CdMgTeS (No. 160)
functional: r2SCAN+rVV10
κL along a at 300 K (BTE, r2SCAN): 7.83 W/m·K
phonon thermal conductivity along b at 300 K from r²SCAN Boltzmann transport calculations: 7.83 W/m·K
lattice contribution to the c-axis thermal conductivity at 300 K from Boltzmann transport theory at the r2SCAN level: 5.06 W/m·K
κ-weighted median phonon MFP (r2SCAN, BTE, 300 K): 24.8 nm
directionally averaged lattice thermal conductivity κl at 300 K for a monoisotopic composition (Peierls–Boltzmann equation, r2SCAN): 7.10 W/m·K
relative weight of four-phonon processes in the scattering of heat-conducting phonons at 300 K (r2SCAN Boltzmann transport): 24.2 %

Hf4PdC3 (R-3m)
functional: r²SCAN
remark: without scattering by electrons; metallic, and in good metals electrons carry most of the heat; the lattice part leaves out scattering by electrons, so may be too high
κL along a at 300 K (BTE, r2SCAN): 6.56 W/m·K
phonon thermal conductivity along b at 300 K from r²SCAN Boltzmann transport calculations: 6.56 W/m·K
lattice contribution to the c-axis thermal conductivity at 300 K from Boltzmann transport theory at the r2SCAN level: 2.56 W/m·K
directionally averaged lattice thermal conductivity κl at 300 K for a monoisotopic composition (Peierls–Boltzmann equation, r2SCAN): 5.35 W/m·K
largest principal value of the r2SCAN BTE lattice thermal conductivity tensor at 300 K: 6.56 W/m·K

Cu2Ga2TeSe3 (C2)
functional: r2SCAN+rVV10
κL along a at 300 K (BTE, r2SCAN): 8.07 W/m·K
phonon thermal conductivity along b at 300 K from r²SCAN Boltzmann transport calculations: 7.06 W/m·K
lattice contribution to the c-axis thermal conductivity at 300 K from Boltzmann transport theory at the r2SCAN level: 8.00 W/m·K
κ-weighted median phonon MFP (r2SCAN, BTE, 300 K): 178.8 nm
directionally averaged lattice thermal conductivity κl at 300 K for a monoisotopic composition (Peierls–Boltzmann equation, r2SCAN): 7.82 W/m·K
relative weight of four-phonon processes in the scattering of heat-conducting phonons at 300 K (r2SCAN Boltzmann transport): 14.0 %

PtK2C2 (No. 164)
functional: r²SCAN
κL along a at 300 K (BTE, r2SCAN): 2.31 W/m·K
phonon thermal conductivity along b at 300 K from r²SCAN Boltzmann transport calculations: 2.31 W/m·K
lattice contribution to the c-axis thermal conductivity at 300 K from Boltzmann transport theory at the r2SCAN level: 21.07 W/m·K
κ-weighted median phonon MFP (r2SCAN, BTE, 300 K): 30.7 nm
directionally averaged lattice thermal conductivity κl at 300 K for a monoisotopic composition (Peierls–Boltzmann equation, r2SCAN): 8.62 W/m·K
relative weight of four-phonon processes in the scattering of heat-conducting phonons at 300 K (r2SCAN Boltzmann transport): 21.0 %